Simulation summary

Crystal, Space group, Case, Functional, Result
tetragonal CaPb2Se3, "I4/mmm, tetragonal", constrained to the CaPb2S3 lattice, PBE0, theoretical minimum direct energy gap 1.765 eV
MnSi2, Fm-3m, -, PET-OMat-S (machine-learned potential), atomic volume 13.6 Å³ per atom
tetragonal C4H8I4Sn, "P-421c, tetragonal", at 4.5 gigapascals, optPBE-vdW, theoretical energy gap 2.74 eV
orthorhombic Mo3CoPt2Ni2, "Pmmm, orthorhombic", -, r2SCAN, total magnetic moment per atom 0.32 Bohr magnetons per atom